- amorphous SiO2 on amorphous InGaZnO4 (model 2), Zn atom (bonded to 3 O at 1.89 to 1.97 Å and 1 F at 2.14 Å; bonded to the added F; 4.2 Å into the amorphous InGaZnO4 from the interface) at an O vacancy with added F (charge +1; 3.5 Å into the amorphous InGaZnO4 from the interface) in a stack: HSE06 (remark: one small model of the interface) ground-state IAO charge of Zn 1.53 e